rev-vdW-DF2 predicts that the reaction Ru(C2H5)Cp(CO)2* + O* → Ru(C2H5)(CO)2* + cyclo[CH(O)CHCHCHCH]* on Ru(10-15) (remark: the saddle is only one stage's, and another may be higher; DFT didn't follow the whole path; the saddle is mainly another motion than the bond's breaking) has a Ru-C distance in the transition state (breaking bond) of 2.41 Å, a C-O distance in the transition state (forming bond) of 1.43 Å, a magnitude of the transition state's imaginary frequency (rigid slab) of 125 cm-1, a net Bader charge on the adsorbate in the transition state of -1.67 e and a zero-point correction to the forward barrier of -0.01 eV.